Calculated properties

1. H-transfer step from adsorbed CCHCHCHO to the Ru(10$\bar{1}$1) surface, CCHCHCHO* → CCHCHCO* + H*: rev-vdW-DF2 (remark: this method missed its lab check) forward activation barrier from the adsorbed reactant 0.31 eV